Computed values

compound  symmetry  system  method  result
Mn₃Co₄Ga  Cmmm, No. 65  -  PBEsol+DMFT  largest lasting moment of a d shell in the paramagnet 3.306 μB; largest instantaneous moment of a d shell 3.516 μB
Ti₂PdNi₃Al₂  P3m1, No. 156  uniaxial [11̄00] strain of -1%  PBEsol+DMFT  largest lasting moment of a d shell in the paramagnet 0.139 μB; largest instantaneous moment of a d shell 1.622 μB; mass enhancement of the quasiparticles 1.182